Compound	Space group	Method	Result
orthorhombic Ga<sub>2</sub>O<sub>9</sub>Y<sub>4</sub>	Pbcn	HSE06	calculated electronic band gap 5.22 eV
tetragonal Al<sub>5</sub>Ga<sub>3</sub>Sr<sub>2</sub>	P-4m2	r2SCAN	partial DOS of Sr 4d states at E<sub>F</sub> per eV and Sr atom 0.18; partial DOS of Ga 4s states at E<sub>F</sub> per eV and Ga atom 0.052; partial DOS of Ga 4p states at E<sub>F</sub> per eV and Ga atom 0.19; partial DOS of Al 3p states at E<sub>F</sub> per eV and Al atom 0.17